r2SCAN run on rubidium carbide RbC10 (Im-3) finished: energy offset between the first and second valence bands = 0.00 eV
r2SCAN+rVV10 run on C11H12N2O3S (P-1) finished: energy offset between the first and second valence bands = 0.00 eV
r2SCAN run on kalsilite (KAlSiO4) (P63) finished: energy offset between the first and second valence bands = 0.00 eV
r2SCAN+rVV10 run on B5H9 (I4mm) finished: energy offset between the first and second valence bands = 0.00 eV